gas-phase dissociative ionization e⁻ + InMe3(NMe3) → InMe3⁺ + NMe3 + 2 e⁻ | r2SCAN-D4//ωB97X-D3(BJ) (remark: not checked against measurements) | minimum energy thermochemically required for the reaction at 0 K: 8.59 eV